Crystal; Space group; Functional; Remark; LaYO₂Te–LaYO₂Se mixing energy (I4mm endmembers as reference) [meV per atom]
orthorhombic La₂Y₂O₄TeSe; Amm2, orthorhombic; r2SCAN0; doubtful: it includes the strain energy of another functional's geometry; 6.997